rev-vdW-DF2 predicts that IrCp(CO)2 adsorbed on Ir(111) precovered with 1.9 (Cp) per nm² (slab cell with a surface area of 1.61 nm²) (remark: an adsorbate's ring lies on the surface, and has nearly left its metal; the layer has a lower arrangement that the search missed) has a shortest Ir-Ir bond length at the adsorbate/surface interface of 2.57 angstrom, a minimum bond length from adsorbed-species carbon to surface iridium of 1.99 angstrom, a largest C-C bond length inside the adsorbate of 1.52 angstrom, a longest Ir-C bond length in the adsorbate of 2.13 angstrom and a longest C-O bond length in the adsorbate of 1.20 angstrom.